NaCl-type SmTe, 4f electrons not frozen in the core / r2SCAN0 / length of lattice vector a 6.654 Å; vs measured: a = 6.594 Å (cubic)
9R-BaRuO₃ (#166) / AM05 / length of lattice vector a 5.706 Å / c-axis lattice parameter 21.547 Å; vs measured: a = 5.75, c = 21.6 Å (9R, ceramic)